DFT results

The initial uptake of MoCl5 after the inhibitor 3-hexyne (100 Pa; a full layer wherever it stays) on bare Mo(110) surface against a hydroxylated ZrO2(-111) surface of the monoclinic phase, with 4.5 bridging OH per nm² (precursor pressure at the surface 10 Pa) was studied in transition-state theory on optB88-vdW//r2SCAN+rVV10 (no better than guessing on published processes) (remark: r2SCAN+rVV10 missed its lab check on sticking probabilities; first steps on ideal surfaces, not a film's selectivity; this approach missed its lab check on selectivity; uptake on Mo(110) is rough; uptake on ZrO2 is rough), where its log10 of the relative uptake rate on Mo(110) versus ZrO2 at 250 °C equals -0.8.